Calculated properties

According to rev-vdW-DF2, NiCl* on NiSi2(111) (Si-terminated) with 15.6 Ni per nm² pre-adsorbed (A = 1.15 nm²) has a shortest bond from adsorbate Ni to surface Ni of 2.35 Å, a nearest surface Si distance from adsorbate Ni of 2.41 Å, a nearest surface Ni distance from adsorbate Cl of 2.30 Å and an adsorbate Ni–Cl bond length of 2.16 Å.